Computed values

* orthorhombic Pmc2₁ MgZnO2 with Al at 1.3×10²¹ cm⁻³ on 6.25% of Zn sites, long-range-ordered alloy, regularly spaced neutral dopants, constrained to the pristine r2SCAN cell, no SO coupling: LAK on r2SCAN geometries (remark: not checked against measurements) Fermi level above the conduction band edge (undoped host with as many electrons in jellium) 1.086 eV